Within rev-vdW-DF2, MoO(C$_{2}$H$_{4}$)F$_{3}$/Mo(110) is found to have a nearest-neighbour distance from adsorbate Mo to surface Mo of 2.64 Å, a shortest C–Mo bond length between adsorbate and surface of 2.30 Å, a shortest H–Mo bond length between adsorbate and surface of 2.08 Å, a shortest F–Mo bond length between adsorbate and surface of 2.11 Å, a shortest O–Mo bond length between adsorbate and surface of 2.05 Å and an intra-adsorbate C–H bond length of 1.15 Å.